1. amorphous HfO2 with 6.7 F per nm², surface Hf atom (bonded to 7 O, and to F of the adsorbate; 4.5 Å below the adsorbate-free surface's top heavy atom) beside reacted F2 (split into 2 × F (on Hf)), coverage 0.84 per nm²: HSE06 ΔSCF on r2SCAN+rVV10 geometries (remark: its lab check passed, but had no case like this; one small patch, and a learned potential made the glass; the surface is metastable, as it has a lower form; other products may be lower; less sure for a transition metal in a compound) XPS chemical shift of Hf 4f7/2 from the substrate component 0.19 eV